Simulation summary

| crystal | space group | method | remark | result |
|---|---|---|---|---|
| BaSr3O4 | Pm-3m | rigid-ion Morse (force field) | - | lowest optical phonon at the zone centre (negative if imaginary) 78.25 cm⁻¹ |
| Ba2AgP | R-3m | PBEsol | doubtful | mean electronic relative permittivity 11.15; long-wavelength refractive index (mean over directions) 3.339 |